Computed values

Task: estimate the DD-PBE0 on HSE06 geometries result for a boron–vacancy defect pair (B_Si–V_Si) in zinc-blende SiGe (an ordered alloy, charge 0, spin 1/2, about Cs symmetry, nucleus: Si with 4 Ge at 2.40 to 2.41 Å, 6.11 Å from the atom with the most spin, mean of 2 alike) (remark: the isotropic part lacks core polarization).
Answer: isotropic ²⁹Si hyperfine coupling a -11.2 MHz and axial ²⁹Si hyperfine coupling b (A∥ = a + 2b) -2.38 MHz

Task: estimate the PBEsol on HSE06 geometries result for an osmium interstitial in elemental silicon (Si) (charge +1, spin 1/2, about D2d symmetry, nucleus: Si with 4 Si at 2.33 to 2.36 Å, 4.79 Å from the atom with the most spin, mean of 4 alike) (remark: sensitive to the k-mesh; the isotropic part lacks core polarization).
Answer: isotropic ²⁹Si hyperfine coupling a 3.28 MHz and axial ²⁹Si hyperfine coupling b (A∥ = a + 2b) 0.19 MHz

Task: estimate the r²SCAN on HSE06 geometries result for a carbon–germanium defect pair (C_N–Ge_Si) in β-trisilicon tetranitride (charge 0, spin 1/2, on the N site with 3 Si at a mean 1.73 Å, about Cs symmetry, nucleus: Si with 3 N at 1.73 Å and 1 C at 1.80 Å, 1.8 Å from the atom with the most spin, mean of 2 alike) (remark: the isotropic part lacks core polarization).
Answer: isotropic ²⁹Si hyperfine coupling a 38.2 MHz and axial ²⁹Si hyperfine coupling b (A∥ = a + 2b) -1.31 MHz

Task: estimate the PBEsol on HSE06 geometries result for a silicon–hydrogen defect pair (Si_C–H_i) in 4H-carborundum (4H polytype, charge 0, spin 1/2, on the hexagonal site of C, about Cs symmetry, nucleus: Si with 3 C at 1.87 Å and 1 Si at 2.15 Å, 2.5 Å from the atom with the most spin, mean of 2 alike) (remark: this charge is never the stable one; the isotropic part lacks core polarization).
Answer: isotropic ²⁹Si hyperfine coupling a -27.1 MHz and axial ²⁹Si hyperfine coupling b (A∥ = a + 2b) -2.59 MHz